Within r2SCAN ΔSCF on r2SCAN+rVV10 geometries, a surface F atom (bonded to Ga, and to Si of the adsorbate; 0.1 Å below the adsorbate-free surface's top heavy atom) beside reacted SiMe3Cl (split into C3H9Si (on F) and Cl (on Ga)) on fluorinated β-phase Ga₂O₃(010) with terminal and bridging F densities of 2.9 and 8.7 per nm² (coverage 0.73 per nm²) (remark: its lab check passed, but had no case like this; the surface is metastable, as it has a lower form; other products may be lower) is found to have a F 1s core-level binding energy (CLBE, from the surface's pre-adsorption vacuum level, aligned to one measured peak) of 692.89 eV.
An F atom (in F2N; bonded to N; one of 2 alike) of reacted NF3 (split into F2N (on Ge) and F (on Ge)) on Ge(100)-(2×1) slab with one OH at the same end of every dimer in a row and one H at the opposite end (coverage 0.78 per nm²) was studied in r2SCAN ΔSCF on r2SCAN+rVV10 geometries (remark: other products may be lower; less sure, as electrons probably drifted into a level that the hole pulls down), where its F 1s core-level binding energy (CLBE, from the surface's pre-adsorption vacuum level, aligned to one measured peak) equals 690.76 eV.